Calculated properties

Q: What does HISS give for an O vacancy with 2 N in place of 2 O beside it near the interface of monoclinic HfO2(001) on amorphous SiO2 (within monoclinic HfO2, 0.2 Å away from interface no. 1) (remark: one site in one model; a metastable level in HSE06; involves a charge at which two N have bonded as N2 or its anion; the defect moves or rebonds away from this site; includes a wider rearrangement of the stack; the same calculation in HSE06 missed its lab check)?
A: The (+3/+2) charge transition level above the VBM of monoclinic HfO2 is 2.59 eV and the (+2/+1) charge transition level above the VBM of monoclinic HfO2 is 3.47 eV.